* cubic BaO₃Sn in No. 221: DFT (r2SCAN) (remark: without LO-TO splitting) top zone-centre optical mode 615 cm⁻¹ [experimental value: highest zone-centre phonon 723 cm⁻¹ (cubic perovskite, single crystal, LO3 mode, flux-grown, far-IR spectroscopy)]
* rhombohedral AuCrS₂ in No. 166: DFT (r2SCAN) average phonon frequency of the Au atoms 73 cm⁻¹, average phonon frequency of the Cr atoms 246 cm⁻¹, average phonon frequency of the S atoms 304 cm⁻¹
* orthorhombic GeSSe in No. 25, holes: HSE06+SOC maximum power factor per unit relaxation time (PF/τ) at room temperature 15 ×10¹⁰ W/(m K² s), maximum power factor per unit relaxation time (PF/τ) at 600 K 31 ×10¹⁰ W/(m K² s), maximum power factor per unit relaxation time (PF/τ) at 900 K 48 ×10¹⁰ W/(m K² s)
* monoclinic BMgNaO₃ in No. 15, holes: r²SCAN+SOC Seebeck coefficient at 600 K and a carrier concentration of 1e+18 cm⁻³ 728 μV K⁻¹, Seebeck coefficient at 600 K and a carrier concentration of 1e+19 cm⁻³ 530 μV K⁻¹, Seebeck coefficient at 600 K and a carrier concentration of 1e+20 cm⁻³ 334 μV K⁻¹, Seebeck coefficient at 600 K and a carrier concentration of 1e+21 cm⁻³ 153 μV K⁻¹
* cubic LiNZn in No. 216, CB electrons: HSE06+SOC Seebeck coefficient at 600 K and a carrier concentration of 1e+18 cm⁻³ -372 μV K⁻¹, Seebeck coefficient at 600 K and a carrier concentration of 1e+19 cm⁻³ -186 μV K⁻¹, Seebeck coefficient at 600 K and a carrier concentration of 1e+20 cm⁻³ -60 μV K⁻¹
* monoclinic CaO₄W in No. 13: DFT (r2SCAN) ω_max 926 cm⁻¹, highest LO phonon frequency at Γ 926 cm⁻¹, mean vibrational frequency 377 cm⁻¹, Debye characteristic temperature from the first moment of the phonon spectrum 724 K, widest phononic band gap 34 cm⁻¹, zero-point energy 70.2 meV per atom [experimental value: CaO4W (tetragonal, I41/a): Debye temperature 348.1 K (295 K, from elastic constants, Hill average of single-crystal elastic constants)]
* orthorhombic AuTe₂Y in No. 38, CB electrons: r²SCAN+SOC (remark: The undoped crystal's own electrons and holes change the coefficient by 10 μV/K or more up to 10²¹ per cm³ at 300 K, up to 10²¹ at 600 K and up to 10²¹ at 900 K, and the second set's often at heavier doping and lower temperature too. Those values hang on the overlap, and on giving electrons and holes the same relaxation time. r2SCAN can close a real gap. HSE06 gives these bands no gap) Seebeck coefficient at 600 K and a carrier concentration of 1e+18 cm⁻³ -3 μV K⁻¹, Seebeck coefficient at 600 K and a carrier concentration of 1e+19 cm⁻³ -2 μV K⁻¹, Seebeck coefficient at 600 K and a carrier concentration of 1e+20 cm⁻³ -2 μV K⁻¹, Seebeck coefficient at 600 K and a carrier concentration of 1e+21 cm⁻³ -1 μV K⁻¹
* tetragonal AgMgSe₄Zn₂ in No. 121: r²SCAN+rVV10 average phonon frequency of the Ag atoms 88 cm⁻¹, average phonon frequency of the Mg atoms 238 cm⁻¹, average phonon frequency of the Zn atoms 142 cm⁻¹, average phonon frequency of the Se atoms 144 cm⁻¹
* orthorhombic AgBiO₄Zn in No. 74, CB electrons: r²SCAN+SOC (remark: The undoped crystal's own electrons and holes change the coefficient by 10 μV/K or more up to 10²⁰ per cm³ at 300 K, up to 10²⁰ at 600 K and up to 10²⁰ at 900 K, and the second set's often at heavier doping and lower temperature too. Those values hang on the overlap, and on giving electrons and holes the same relaxation time. r2SCAN can close a real gap. HSE06 gives these bands a gap of 0.37 eV) Seebeck coefficient at 600 K and a carrier concentration of 1e+18 cm⁻³ -59 μV K⁻¹, Seebeck coefficient at 600 K and a carrier concentration of 1e+19 cm⁻³ -59 μV K⁻¹, Seebeck coefficient at 600 K and a carrier concentration of 1e+20 cm⁻³ -63 μV K⁻¹, Seebeck coefficient at 600 K and a carrier concentration of 1e+21 cm⁻³ -35 μV K⁻¹
* rhombohedral CuMnSTe in No. 160, at 300 K: DFT (r2SCAN) (remark: metallic, and in good metals electrons carry most of the heat; the lattice part leaves out scattering by electrons, so may be too high) κL along a 6.0 W/mK, κph ∥ b 6.0 W/mK, κL,c 5.2 W/mK
* orthorhombic Na₂O₃Si in No. 36: DFT (r2SCAN) (remark: signs depend on the cell's orientation) piezoelectric constant e15 0.11 C m⁻², piezoelectric constant e24 0.11 C m⁻², piezoelectric constant e31 0.14 C m⁻², piezoelectric constant e32 0.18 C m⁻², piezoelectric constant e33 -0.56 C m⁻²
* ErPdAl in P-62m: DFT (r2SCAN) temperature coefficient of resistance (TCR) at room temperature 0.35 % per K, 77 K resistivity 5.8 μΩ cm, resistivity of a 8 nm nanowire along the most favorable of the three axes at room temperature 23 μΩ cm, current-weighted carrier mean free path ℓ (300 K) 4.6 nm, τ_Drude (300 K) 7.9 fs, carrier thermal conductivity at room temperature according to the Wiedemann–Franz law 24 W/mK
* trigonal NaMn(SCN)₃·3H₂O in No. 147: r²SCAN+rVV10 mean force-constant self-term for Na 64 N/m, mean force-constant self-term for Mn 109 N/m, mean force-constant self-term for C 752 N/m, mean force-constant self-term for O 568 N/m, mean force-constant self-term for N 597 N/m, mean force-constant self-term for H 277 N/m
* monoclinic Br₄C₆NaO₂ in No. 14: r²SCAN+rVV10 Na root mean square displacement (1D RMSD) at 0 K 0.075 Å, C root mean square displacement (1D RMSD) at 0 K 0.058 Å, O root mean square displacement (1D RMSD) at 0 K 0.068 Å, Br root mean square displacement (1D RMSD) at 0 K 0.052 Å
* tetragonal Be₂P₄SiSn in No. 82, at 300 K: DFT (r2SCAN) cubic anharmonic force as a percentage of the harmonic force at classical thermal displacements 15, percentage contribution of four-phonon processes to the scattering of heat-carrying phonons 4, tunnelling contribution as a percentage of thermal conductivity 0.00
* orthorhombic Al₅N₃O₃ in No. 25, CB electrons: r²SCAN+SOC Seebeck coefficient at room temperature and a carrier concentration of 1e+18 cm⁻³ -447 μV K⁻¹, Seebeck coefficient at room temperature and a carrier concentration of 1e+19 cm⁻³ -256 μV K⁻¹, Seebeck coefficient at room temperature and a carrier concentration of 1e+20 cm⁻³ -101 μV K⁻¹, Seebeck coefficient at room temperature and a carrier concentration of 1e+21 cm⁻³ -34 μV K⁻¹
* trigonal P in No. 164, CB electrons: HSE06+SOC Seebeck coefficient at room temperature and a carrier concentration of 1e+18 cm⁻³ -510 μV K⁻¹, Seebeck coefficient at room temperature and a carrier concentration of 1e+19 cm⁻³ -314 μV K⁻¹, Seebeck coefficient at room temperature and a carrier concentration of 1e+20 cm⁻³ -138 μV K⁻¹, Seebeck coefficient at room temperature and a carrier concentration of 1e+21 cm⁻³ -50 μV K⁻¹
* Li8CeO6 in R-3, at 300 K: DFT (r2SCAN) cubic anharmonic force as a percentage of the harmonic force at classical thermal displacements 18, percentage contribution of four-phonon processes to the scattering of heat-carrying phonons 11, tunnelling contribution as a percentage of thermal conductivity 26
* C12H6N2O4Pb in Pmn21: r²SCAN and r²SCAN+rVV10 largest component of the Pockels tensor 7.93 pm/V, maximum electro-optic figure of merit n³r 48.0 pm/V, max. EO figure of merit n³r/εr (εr parallel to the field) 7.37 pm/V
* monoclinic MgMnO₁₂P₃Ti in No. 9: PBEsol+U static dielectric constant κ 11
* GeAs in R3m, at 300 K: r²SCAN+rVV10 phonon thermal conductivity in the a direction inside one 100 nm grain 18 W/mK, phonon thermal conductivity in the b direction inside one 100 nm grain 18 W/mK, single-grain lattice thermal conductivity κl (c axis, 100 nm grain) 0.96 W/mK
* orthorhombic AgRbSe₃Th in No. 63: r²SCAN+rVV10 RMS atomic displacement (Th, a axis, 298 K) 0.078 Å, √⟨u_b²⟩ of Th at 298 K 0.113 Å, rms vibrational amplitude of thorium in the c direction at 298 K 0.084 Å, RMS atomic displacement (Se, a axis, 298 K) 0.101 Å, √⟨u_b²⟩ of Se at 298 K 0.114 Å, rms vibrational amplitude of selenium in the c direction at 298 K 0.105 Å
* monoclinic O₈P₂SrTi in No. 15: DFT (r2SCAN) RMS atomic displacement (P, a axis, 298 K) 0.082 Å, √⟨u_b²⟩ of P at 298 K 0.064 Å, rms vibrational amplitude of phosphorus in the c direction at 298 K 0.073 Å, RMS atomic displacement (O, a axis, 298 K) 0.099 Å, √⟨u_b²⟩ of O at 298 K 0.092 Å, rms vibrational amplitude of oxygen in the c direction at 298 K 0.097 Å
* KPF6 in R-3, electrons: r²SCAN+SOC Seebeck coefficient at 900 K and a carrier concentration of 1e+18 cm⁻³ -572 μV K⁻¹, Seebeck coefficient at 900 K and a carrier concentration of 1e+19 cm⁻³ -375 μV K⁻¹, Seebeck coefficient at 900 K and a carrier concentration of 1e+20 cm⁻³ -187 μV K⁻¹
* cubic GaMgRhTi in No. 216: DFT (r2SCAN) band center of the strongest IR absorption 167 cm⁻¹, IR intensity of the most intense mode 1239 km/mol, sum of infrared (IR) band intensities 1881 km/mol, max. polar LO freq. 342 cm⁻¹
* tetragonal FLa₂NTe in No. 119, at 600 K: DFT (r2SCAN) median group speed of heat-carrying modes in the direction of poorest heat conduction 1.9 km s⁻¹, median relaxation time of heat-carrying phonons along the lowest-κ direction 7.0 ps
* hexagonal BrClHSc in No. 186, at 600 K: r²SCAN+rVV10 upper cut-off frequency enclosing 50% of the integrated spectral thermal conductivity κ(ω) 73 cm⁻¹, upper cut-off frequency enclosing 90% of the integrated spectral thermal conductivity κ(ω) 147 cm⁻¹
* monoclinic InLiO₇P₂ in No. 4, at 600 K: DFT (r2SCAN) lattice component of thermal conductivity (κl) 1.6 W/mK, isotopically pure κph 1.6 W/mK, lattice thermal conductivity κL for 100 nm grains 1.4 W/mK, thermal diffusivity of the lattice 0.56 mm²/s, volumetric heat capacity at constant volume 2.82 MJ/(m³ K), mode-heat-capacity-weighted average anharmonic linewidth as a percentage of frequency 6.3
* monoclinic Ba₂F₆OTi in No. 9, CB electrons: r²SCAN+SOC (remark: The electrons are so heavy that they may hop rather than move in bands, which the calculation assumes) Seebeck coefficient at room temperature and a carrier concentration of 1e+18 cm⁻³ -838 μV K⁻¹, Seebeck coefficient at room temperature and a carrier concentration of 1e+19 cm⁻³ -640 μV K⁻¹, Seebeck coefficient at room temperature and a carrier concentration of 1e+20 cm⁻³ -442 μV K⁻¹, Seebeck coefficient at room temperature and a carrier concentration of 1e+21 cm⁻³ -249 μV K⁻¹
* monoclinic ordered Mg₀.₅Cd₀.₅Te in No. 8: r²SCAN+rVV10 and r²SCAN electron Fröhlich coupling constant 0.470, Eb (electron polaron) 12 meV, electron effective mass including polaronic renormalisation 0.17 m_0, hole–LO-phonon Fröhlich coupling αh 0.967, polaron binding energy for holes 24 meV, mean LO phonon frequency ωLO 25 meV
* raspite (PbWO4) in P21/c, at 300 K: DFT (r2SCAN) phonon thermal conductivity in the a direction inside one 100 nm grain 1.1 W/mK, phonon thermal conductivity in the b direction inside one 100 nm grain 1.5 W/mK, single-grain lattice thermal conductivity κl (c axis, 100 nm grain) 0.83 W/mK
* tetragonal BaLa₂O₅Zn in No. 140: DFT (r2SCAN) band center of the strongest IR absorption 164 cm⁻¹, IR intensity of the most intense mode 1330 km/mol, sum of infrared (IR) band intensities 7388 km/mol, max. polar LO freq. 626 cm⁻¹